Task: estimate the optB88-vdW//r2SCAN+rVV10 result for the reaction [C2H5S]* + Hf(NMe2)4 → NMe2* + [C2H5S]Hf(NMe2)3 (Hf(NMe2)4 = tetrakis(dimethylamido)hafnium) at a full inhibitor layer of ethanethiol (bound by EtSH → C2H5S* + ½ H2; 6.3 per nm²) on Ru (0001), bare (1.57 nm² cell) (remark: not checked against measurements; an inhibitor lifts off the surface, over an unknown barrier; from a constrained structure, not a true saddle).
Answer: energy of the transition state with respect to the separated reactants 3.75 eV and ETS − EIS, with the adsorbed state as initial state (IS) 4.53 eV

Task: estimate the HSE06-D3(BJ)//r2SCAN+rVV10 result for the reaction O-H* + Ru(EtCp)2 → O-Ru(EtCp)* + EtCpH (Ru(EtCp)2 = bis(ethylcyclopentadienyl)ruthenium) at a full inhibitor layer of 1,2,4-triazole (bound by triazole + OH* → C2H2N3* + H2O; 3.4 per nm²) on amorphous SiO2 surface with an OH density of 4.1 nm⁻² (1.45 nm² cell) (remark: not checked against measurements; from a constrained structure, not a true saddle; one patch of a glass that a learned potential made; the slab has a lower form).
Answer: energy of the transition state with respect to the separated reactants 5.54 eV and ETS − EIS, with the adsorbed state as initial state (IS) 6.37 eV